Simulation summary

DD-RSH-CAM with spin-orbit coupling run on BiSbS3 (space group Pnma) finished: computed excess of the least direct gap over the band gap by DD-RSH-CAM = 0.04 eV
DD-RSH-CAM run on ScAl3N4 (space group Cm) finished: computed excess of the least direct gap over the band gap by DD-RSH-CAM = 0.05 eV
DD-RSH-CAM run on B2O3-I finished: computed excess of the least direct gap over the band gap by DD-RSH-CAM = 0.27 eV
DD-RSH-CAM with spin-orbit coupling run on Be2Sn2AsP3 (space group C2) finished: computed excess of the least direct gap over the band gap by DD-RSH-CAM = 0.08 eV
DD-RSH-CAM with spin-orbit coupling run on MgZnTeSe (space group P3m1) finished: computed excess of the least direct gap over the band gap by DD-RSH-CAM = 0.00 eV
DD-RSH-CAM with spin-orbit coupling run on Rb2CdO2 (space group Pbcn) finished: computed excess of the least direct gap over the band gap by DD-RSH-CAM = 0.02 eV
DD-RSH-CAM run on Tb2SiO4Se (space group Pbcm) (remark: 4f levels left out) finished: computed excess of the least direct gap over the band gap by DD-RSH-CAM = 0.00 eV
DD-RSH-CAM with spin-orbit coupling run on corundum-type In2O3 (space group R-3c) finished: computed excess of the least direct gap over the band gap by DD-RSH-CAM = 0.00 eV
DD-RSH-CAM with spin-orbit coupling run on La2ZrSe5 (space group Pnma) finished: computed excess of the least direct gap over the band gap by DD-RSH-CAM = 0.00 eV
DD-RSH-CAM with spin-orbit coupling run on Zn2VN3 (space group Cmc2_1) finished: computed excess of the least direct gap over the band gap by DD-RSH-CAM = 0.17 eV
DD-RSH-CAM with spin-orbit coupling run on Cd3Zn2TeSe4 (space group Imm2) finished: computed excess of the least direct gap over the band gap by DD-RSH-CAM = 0.00 eV
DD-RSH-CAM with spin-orbit coupling run on SrSbF5 (space group Pbcm) finished: computed excess of the least direct gap over the band gap by DD-RSH-CAM = 0.19 eV
DD-RSH-CAM run on calcite CaCO3 (space group R-3c) finished: computed excess of the least direct gap over the band gap by DD-RSH-CAM = 0.30 eV
DD-RSH-CAM with spin-orbit coupling run on CaGe4O9 (space group C2) finished: computed excess of the least direct gap over the band gap by DD-RSH-CAM = 0.00 eV
DD-RSH-CAM with spin-orbit coupling run on InAl2N3 (space group Cmc2_1) finished: computed excess of the least direct gap over the band gap by DD-RSH-CAM = 0.00 eV
DD-RSH-CAM with spin-orbit coupling run on stannite Cu2ZnGeS4 (space group I-42m) finished: computed excess of the least direct gap over the band gap by DD-RSH-CAM = 0.00 eV
DD-RSH-CAM run on MgSc2O4 (space group Fd-3m) finished: computed excess of the least direct gap over the band gap by DD-RSH-CAM = 0.00 eV
DD-RSH-CAM with spin-orbit coupling run on ZnBeSe2 (space group I-42d) finished: computed excess of the least direct gap over the band gap by DD-RSH-CAM = 0.00 eV
DD-RSH-CAM with spin-orbit coupling run on t-LaVO4 finished: computed excess of the least direct gap over the band gap by DD-RSH-CAM = 0.03 eV
DD-RSH-CAM with spin-orbit coupling run on Na2CdS2 (space group P3m1) finished: computed excess of the least direct gap over the band gap by DD-RSH-CAM = 0.00 eV
DD-RSH-CAM run on (SF3)(BF4) (space group Pnma) finished: computed excess of the least direct gap over the band gap by DD-RSH-CAM = 0.02 eV
DD-RSH-CAM with spin-orbit coupling run on chalcopyrite ZnSiP2 (space group I-42d) finished: computed excess of the least direct gap over the band gap by DD-RSH-CAM = 0.00 eV
DD-RSH-CAM with spin-orbit coupling run on Sn2(BF4)F3 (space group P21/c) finished: computed excess of the least direct gap over the band gap by DD-RSH-CAM = 0.06 eV
DD-RSH-CAM with spin-orbit coupling run on Cd2Zn2TeSe3 (space group C2) finished: computed excess of the least direct gap over the band gap by DD-RSH-CAM = 0.00 eV
DD-RSH-CAM run on Sr2SmSbO6 (space group P21/c) (remark: 4f levels left out) finished: computed excess of the least direct gap over the band gap by DD-RSH-CAM = 0.14 eV
DD-RSH-CAM with spin-orbit coupling run on Rb6HgS4 (space group P6_3mc) finished: computed excess of the least direct gap over the band gap by DD-RSH-CAM = 0.00 eV
DD-RSH-CAM with spin-orbit coupling run on PtSe (space group P4_2/mmc) finished: computed excess of the least direct gap over the band gap by DD-RSH-CAM = 0.18 eV
DD-RSH-CAM with spin-orbit coupling run on spinel MgRh2O4 finished: computed excess of the least direct gap over the band gap by DD-RSH-CAM = 0.00 eV
DD-RSH-CAM with spin-orbit coupling run on MgCd4Te5 (space group I-4m2) finished: computed excess of the least direct gap over the band gap by DD-RSH-CAM = 0.00 eV
DD-RSH-CAM with spin-orbit coupling run on Zn2AlO2N (space group Cmc21) finished: computed excess of the least direct gap over the band gap by DD-RSH-CAM = 0.00 eV
DD-RSH-CAM with spin-orbit coupling run on As2Te2S (space group R-3m) finished: computed excess of the least direct gap over the band gap by DD-RSH-CAM = 0.00 eV
DD-RSH-CAM with spin-orbit coupling run on AlSb (space group F-43m) finished: computed excess of the least direct gap over the band gap by DD-RSH-CAM = 0.63 eV